Calculated properties

- Aurivillius-phase barium bismuth tantalate in No. 139: r2SCAN calculated density 9.18 g/cm3, energy relative to competing phases 17 meV/atom, atomization energy per atom 5.99 eV per atom
- SrGa2As2O7 in R32: r2SCAN calculated density 4.18 g/cm3, energy relative to competing phases 10 meV/atom, atomization energy per atom 4.77 eV per atom
- TiW4 in C2/m: r2SCAN calculated density 16.40 g/cm3, energy relative to competing phases 28 meV/atom, atomization energy per atom 7.37 eV per atom, DOS at the Fermi level 0.55 per eV per atom
- CuGe2As3 in Cc: r2SCAN+rVV10 calculated density 5.53 g/cm3, energy relative to competing phases -8 meV/atom, atomization energy per atom 3.63 eV per atom, DOS at the Fermi level 0.03 per eV per atom
- pyrochlore yttrium dititanate: r2SCAN calculated density 4.98 g/cm3, energy relative to competing phases 9 meV/atom, atomization energy per atom 7.05 eV per atom [experiment: density = 5.03 g/cm³ (pyrochlore, directly measured density)]
- N5ScTi4 in No. 71: r2SCAN calculated density 5.19 g/cm3, energy relative to competing phases 13 meV/atom, atomization energy per atom 6.65 eV per atom, DOS at the Fermi level 0.37 per eV per atom
- As6Ca5Ga2 in No. 55: r2SCAN calculated density 4.22 g/cm3, energy relative to competing phases -16 meV/atom, atomization energy per atom 3.69 eV per atom [experiment: density = 4.218 g/cm³ (orthorhombic, X-ray density)]
- OSc2Se2 in No. 12: r2SCAN calculated density 4.32 g/cm3, energy relative to competing phases 44 meV/atom, atomization energy per atom 5.75 eV per atom